Simulation summary

Within HSE06 hybrid DFT, Al$_{4}$AgTi$_{3}$ (space group P2/m) is found to have an E$_{form}$ of -0.33 eV per atom.

Within HSE06 hybrid DFT, InCu$_{3}$ (space group I4/mmm) (remark: doubtful: it includes the strain energy of another functional's geometry) is found to have an E$_{form}$ of -0.04 eV per atom.

Within PET-MAD-S 1.6 (machine-learned potential), Pt3SSe2Te3 (space group Cm) (remark: doubtful: it includes the strain energy of another functional's geometry) is found to have an E$_{form}$ of -0.43 eV per atom.

Within r2SCAN meta-GGA, Pb$_{3}$Mg$_{4}$Ba$_{4}$Ge (space group I4mm) is found to have an E$_{form}$ of -0.64 eV per atom.

HgCd$_{4}$S$_{4}$Se (space group Imm2) was studied in PBEsol+D3(BJ) (remark: doubtful: it includes the strain energy of another functional's geometry), where its E$_{form}$ equals -0.56 eV per atom.

Within MS-B86bl, Zr$_{2}$Hf$_{2}$MgN$_{5}$ (space group Cm) (remark: doubtful: it includes the strain energy of another functional's geometry) is found to have an E$_{form}$ of -1.56 eV per atom.

Ti$_{5}$GeSb$_{2}$ (space group I4/mcm) was studied in PET-OMat-S (machine-learned potential), where its E$_{form}$ equals -0.60 eV per atom.

A freestanding sheet of ordered SnS$_{0.5}$Se$_{1.5}$ (space group R$\bar{3}$m) (1L) was studied in r2SCAN+D3(BJ), where its E$_{form}$ equals -0.40 eV per atom.

MoTa$_{2}$S$_{5}$Se (space group Cm) was studied in DFT-LDA (remark: doubtful: it includes the strain energy of another functional's geometry), where its E$_{form}$ equals -1.11 eV per atom.

Within r2SCAN meta-GGA, YScVAsO8 (space group I-4m2) is found to have an E$_{form}$ of -2.89 eV per atom.

Within HSE06 hybrid DFT, MgS$_{2}$ (space group Pa$\bar{3}$) is found to have an E$_{form}$ of -1.04 eV per atom.

Zn$_{2}$CaSrSi$_{2}$ (space group P$\bar{3}$m1) was studied in DFT (PBEsol), where its E$_{form}$ equals -0.47 eV per atom.

Within SevenNet-0 (machine-learned potential), HgNa$_{2}$F$_{4}$ (space group C2/m) is found to have an E$_{form}$ of -2.14 eV per atom.

Within r2SCAN+rVV10, VZr$_{4}$CN$_{4}$ (space group I4mm) (remark: doubtful: it includes the strain energy of another functional's geometry) is found to have an E$_{form}$ of -1.67 eV per atom.

Within r2SCAN meta-GGA, Al$_{4}$In$_{4}$As$_{5}$PSb$_{2}$ (space group P1) is found to have an E$_{form}$ of -0.42 eV per atom.

Within MACE-MPA-0 (machine-learned potential), ZrYGe (space group I4/mmm) is found to have an E$_{form}$ of -0.73 eV per atom.

Within HSE06 hybrid DFT, KFrI$_{2}$ (space group R$\bar{3}$m) is found to have an E$_{form}$ of -1.68 eV per atom.

GaRu$_{4}$Y$_{5}$ (space group P4/mmm) was studied in DFT (PBEsol), where its E$_{form}$ equals -0.33 eV per atom.

Within SCAN, AgMgCsS$_{2}$ (space group Cmme) (remark: doubtful: it includes the strain energy of another functional's geometry) is found to have an E$_{form}$ of -1.23 eV per atom.

Within WC, Pd4Au3Al (space group I4/mmm) (remark: doubtful: it includes the strain energy of another functional's geometry) is found to have an E$_{form}$ of -0.36 eV per atom.

Within GAM, In$_{2}$AgAsSe$_{2}$ (space group I$\bar{4}$m2) is found to have an E$_{form}$ of -0.27 eV per atom.

AgSbF$_{6}$ (space group Fm$\bar{3}$m) was studied in r2SCAN meta-GGA, where its E$_{form}$ equals -2.23 eV per atom.

Within r2SCAN meta-GGA, Ti$_{2}$MgC (space group R$\bar{3}$m) is found to have an E$_{form}$ of -0.59 eV per atom.

Within HSE06 hybrid DFT, Ti$_{4}$SiC$_{2}$ (space group Cmcm) is found to have an E$_{form}$ of -0.93 eV per atom.

Within DFT-LDA, Nb$_{4}$Ga$_{2}$AlScO$_{16}$ (space group P1) (remark: doubtful: it includes the strain energy of another functional's geometry) is found to have an E$_{form}$ of -3.06 eV per atom.

Within r2SCAN+D3(BJ), a freestanding sheet of InSbTe$_{3}$ (space group P2/m) (1L) is found to have an E$_{form}$ of -0.19 eV per atom.

Within HSE06 hybrid DFT, Cu$_{2}$YLaO$_{4}$ (space group P$\bar{3}$m1) is found to have an E$_{form}$ of -2.45 eV per atom.

hexagonal perovskite Nb$_{4}$Ba$_{5}$O$_{15}$ was studied in WC (remark: doubtful: it includes the strain energy of another functional's geometry), where its E$_{form}$ equals -3.01 eV per atom.

ZnPt$_{2}$SrGe (space group I$\bar{4}$m2) was studied in PET-OMAD-S (machine-learned potential), where its E$_{form}$ equals -0.70 eV per atom.

ordered Cd$_{0.8}$Hg$_{0.2}$Se (space group I$\bar{4}$m2) was studied in r2SCAN meta-GGA, where its E$_{form}$ equals -0.66 eV per atom.

Within DFT-LDA, CuLaCaTe$_{3}$ (space group P2$_{1}$/m) (remark: doubtful: it includes the strain energy of another functional's geometry) is found to have an E$_{form}$ of -1.16 eV per atom.

A freestanding sheet of ZrS$_{2}$IBr (space group P$\bar{1}$) (1L) was studied in DFT-LDA (remark: doubtful: it includes the strain energy of another functional's geometry), where its E$_{form}$ equals -1.44 eV per atom.